{"compound": "SrCa(SO4)2", "space_group": "P-3m1", "method": "r²SCAN", "m*_DOS (electrons) [m_e]": 0.70, "conduction band effective density of states N_c at room temperature [cm⁻³]": 1.5e+19, "energy of the next conduction band above the lowest one [eV]": 0.99, "hole effective mass [m_e]": 2.9, "hole DOS effective mass [m_e]": 4.9, "effective density of states in the valence band at room temperature [cm⁻³]": 2.7e+20}
{"compound": "GdI3", "space_group": "R-3", "method": "r2SCAN+rVV10", "m*_DOS (electrons) [m_e]": 46, "conduction band effective density of states N_c at room temperature [cm⁻³]": 7.8e+21, "energy of the next same-spin conduction band above the lowest conduction band [eV]": 0.01, "hole effective mass [m_e]": 1.1, "hole DOS effective mass [m_e]": 1.7, "effective density of states in the valence band at room temperature [cm⁻³]": 5.5e+19}
{"compound": "Cd2PdBr8", "space_group": "C2/m", "method": "r2SCAN+rVV10", "m*_DOS (electrons) [m_e]": 8.3, "conduction band effective density of states N_c at room temperature [cm⁻³]": 6e+20, "energy of the next conduction band above the lowest one [eV]": 0.13, "hole effective mass [m_e]": 2.0, "hole DOS effective mass [m_e]": 3.3, "effective density of states in the valence band at room temperature [cm⁻³]": 1.5e+20}
{"compound": "SnCdAg2Br6", "space_group": "R3", "method": "r2SCAN+rVV10", "m*_DOS (electrons) [m_e]": 2.5, "conduction band effective density of states N_c at room temperature [cm⁻³]": 1e+20, "energy of the next conduction band above the lowest one [eV]": 0.85, "hole effective mass [m_e]": 1.1, "hole DOS effective mass [m_e]": 2.7, "effective density of states in the valence band at room temperature [cm⁻³]": 1.1e+20}
{"compound": "Fr5AuH4", "space_group": "Immm", "method": "r2SCAN+rVV10", "m*_DOS (electrons) [m_e]": 0.88, "conduction band effective density of states N_c at room temperature [cm⁻³]": 2.1e+19, "energy of the next conduction band above the lowest one [eV]": 0.37, "hole effective mass [m_e]": 0.77, "hole DOS effective mass [m_e]": 1.3, "effective density of states in the valence band at room temperature [cm⁻³]": 3.8e+19}
{"compound": "C15H15BrO3", "space_group": "P21", "method": "r2SCAN+rVV10", "m*_DOS (electrons) [m_e]": 11, "conduction band effective density of states N_c at room temperature [cm⁻³]": 8.6e+20, "energy of the next conduction band above the lowest one [eV]": 0.00, "hole effective mass [m_e]": 30, "hole DOS effective mass [m_e]": 19, "effective density of states in the valence band at room temperature [cm⁻³]": 2.2e+21}
{"compound": "ScBaLiS3", "space_group": "Cmcm", "method": "r²SCAN", "m*_DOS (electrons) [m_e]": 0.64, "conduction band effective density of states N_c at room temperature [cm⁻³]": 1.3e+19, "energy of the next conduction band above the lowest one [eV]": 0.46, "hole effective mass [m_e]": 0.67, "hole DOS effective mass [m_e]": 0.85, "effective density of states in the valence band at room temperature [cm⁻³]": 2e+19}
{"compound": "La4N2S3", "space_group": "C2/m", "method": "r2SCAN+rVV10", "m*_DOS (electrons) [m_e]": 1.5, "conduction band effective density of states N_c at room temperature [cm⁻³]": 4.7e+19, "energy of the next conduction band above the lowest one [eV]": 1.00, "hole effective mass [m_e]": 1.7, "hole DOS effective mass [m_e]": 2.2, "effective density of states in the valence band at room temperature [cm⁻³]": 8.2e+19}
{"compound": "Ba3As2S8", "space_group": "R-3m", "method": "r2SCAN+rVV10", "m*_DOS (electrons) [m_e]": 0.31, "conduction band effective density of states N_c at room temperature [cm⁻³]": 4.3e+18, "energy of the next conduction band above the lowest one [eV]": 0.10, "hole effective mass [m_e]": 0.99, "hole DOS effective mass [m_e]": 1.9, "effective density of states in the valence band at room temperature [cm⁻³]": 6.7e+19}
{"compound": "TiNa2CsBr6", "space_group": "P1", "method": "r2SCAN+U+rVV10", "m*_DOS (electrons) [m_e]": 5.2, "conduction band effective density of states N_c at room temperature [cm⁻³]": 3e+20, "energy of the next same-spin conduction band above the lowest conduction band [eV]": 0.06, "ΔE from CBM to opposite-spin CBM [eV]": 0.71, "hole effective mass [m_e]": 8.3, "hole DOS effective mass [m_e]": 6.0}
{"compound": "NpKCsO4", "space_group": "I4mm", "method": "r²SCAN", "m*_DOS (electrons) [m_e]": 7.3, "conduction band effective density of states N_c at room temperature [cm⁻³]": 4.9e+20, "energy of the next same-spin conduction band above the lowest conduction band [eV]": 0.00, "hole DOS effective mass [m_e]": 41, "effective density of states in the valence band at room temperature [cm⁻³]": 6.6e+21, "separation of the two highest valence bands in the VBM spin channel [eV]": 0.40}
{"compound": "CdSb2", "space_group": "P43212", "method": "r2SCAN+rVV10", "m*_DOS (electrons) [m_e]": 0.20, "conduction band effective density of states N_c at room temperature [cm⁻³]": 2.2e+18, "energy of the next conduction band above the lowest one [eV]": 0.00, "hole effective mass [m_e]": 0.52, "hole DOS effective mass [m_e]": 1.3, "effective density of states in the valence band at room temperature [cm⁻³]": 3.8e+19}
{"compound": "NbAgNa2Se4", "space_group": "I-42m", "method": "r²SCAN", "m*_DOS (electrons) [m_e]": 1.5, "conduction band effective density of states N_c at room temperature [cm⁻³]": 4.8e+19, "energy of the next conduction band above the lowest one [eV]": 0.15, "hole effective mass [m_e]": 0.73, "hole DOS effective mass [m_e]": 3.9, "effective density of states in the valence band at room temperature [cm⁻³]": 2e+20}
{"compound": "CdO", "space_group": "P42/mnm", "method": "r²SCAN", "m*_DOS (electrons) [m_e]": 0.078, "conduction band effective density of states N_c at room temperature [cm⁻³]": 5.4e+17, "energy of the next conduction band above the lowest one [eV]": 4.18, "hole effective mass [m_e]": 0.69, "hole DOS effective mass [m_e]": 1.1, "effective density of states in the valence band at room temperature [cm⁻³]": 3e+19}
{"compound": "AlZnSbTe", "space_group": "R3m", "method": "r2SCAN+rVV10", "m*_DOS (electrons) [m_e]": 0.16, "conduction band effective density of states N_c at room temperature [cm⁻³]": 1.5e+18, "energy of the next conduction band above the lowest one [eV]": 0.52, "hole effective mass [m_e]": 0.40, "hole DOS effective mass [m_e]": 0.99, "effective density of states in the valence band at room temperature [cm⁻³]": 2.5e+19}
{"compound": "RbLiZnCl4", "space_group": "P21/m", "method": "r2SCAN+rVV10", "m*_DOS (electrons) [m_e]": 0.47, "conduction band effective density of states N_c at room temperature [cm⁻³]": 8.1e+18, "energy of the next conduction band above the lowest one [eV]": 1.19, "hole effective mass [m_e]": 2.0, "hole DOS effective mass [m_e]": 5.1, "effective density of states in the valence band at room temperature [cm⁻³]": 2.9e+20}
{"compound": "BaSb2B4O12", "space_group": "C2/c", "method": "r²SCAN", "m*_DOS (electrons) [m_e]": 0.70, "conduction band effective density of states N_c at room temperature [cm⁻³]": 1.5e+19, "energy of the next conduction band above the lowest one [eV]": 0.81, "hole effective mass [m_e]": 6.0, "hole DOS effective mass [m_e]": 4.6, "effective density of states in the valence band at room temperature [cm⁻³]": 2.5e+20}
{"compound": "NaBaNpCl6", "space_group": "P-31c", "method": "r2SCAN+rVV10", "m*_DOS (electrons) [m_e]": 20, "conduction band effective density of states N_c at room temperature [cm⁻³]": 2.3e+21, "energy of the next same-spin conduction band above the lowest conduction band [eV]": 0.00, "hole DOS effective mass [m_e]": 21, "effective density of states in the valence band at room temperature [cm⁻³]": 2.4e+21, "separation of the two highest valence bands in the VBM spin channel [eV]": 0.00}
{"compound": "ZnPbLi2O4", "space_group": "P2/m", "method": "r²SCAN", "m*_DOS (electrons) [m_e]": 0.39, "conduction band effective density of states N_c at room temperature [cm⁻³]": 6e+18, "energy of the next conduction band above the lowest one [eV]": 3.98, "hole effective mass [m_e]": 1.8, "hole DOS effective mass [m_e]": 4.2, "effective density of states in the valence band at room temperature [cm⁻³]": 2.2e+20}
{"compound": "Zn2PbCs2Se4", "space_group": "C2/m", "method": "r2SCAN+rVV10", "m*_DOS (electrons) [m_e]": 0.81, "conduction band effective density of states N_c at room temperature [cm⁻³]": 1.8e+19, "energy of the next conduction band above the lowest one [eV]": 0.41, "hole effective mass [m_e]": 1.1, "hole DOS effective mass [m_e]": 2.1, "effective density of states in the valence band at room temperature [cm⁻³]": 7.8e+19}
{"compound": "Mn2Na2S3", "space_group": "C2/c", "method": "r²SCAN", "m*_DOS (electrons) [m_e]": 4.7, "conduction band effective density of states N_c at room temperature [cm⁻³]": 2.5e+20, "energy of the next same-spin conduction band above the lowest conduction band [eV]": 0.00, "hole effective mass [m_e]": 3.7, "hole DOS effective mass [m_e]": 4.1, "effective density of states in the valence band at room temperature [cm⁻³]": 2.1e+20}
{"compound": "C11H9F2N3O", "space_group": "P-1", "method": "r2SCAN+rVV10", "m*_DOS (electrons) [m_e]": 17, "conduction band effective density of states N_c at room temperature [cm⁻³]": 1.7e+21, "energy of the next conduction band above the lowest one [eV]": 0.09, "hole effective mass [m_e]": 14, "hole DOS effective mass [m_e]": 12, "effective density of states in the valence band at room temperature [cm⁻³]": 1.1e+21}
{"compound": "SnZn2Se4", "space_group": "I-4", "method": "r2SCAN+rVV10", "m*_DOS (electrons) [m_e]": 0.16, "conduction band effective density of states N_c at room temperature [cm⁻³]": 1.6e+18, "energy of the next conduction band above the lowest one [eV]": 1.48, "hole effective mass [m_e]": 0.60, "hole DOS effective mass [m_e]": 1.5, "effective density of states in the valence band at room temperature [cm⁻³]": 4.7e+19}
{"compound": "KLiMnS2", "space_group": "I-4m2", "method": "r²SCAN", "m*_DOS (electrons) [m_e]": 3.7, "conduction band effective density of states N_c at room temperature [cm⁻³]": 1.8e+20, "energy of the next same-spin conduction band above the lowest conduction band [eV]": 0.09, "hole effective mass [m_e]": 1.2, "hole DOS effective mass [m_e]": 1.2, "effective density of states in the valence band at room temperature [cm⁻³]": 3.1e+19}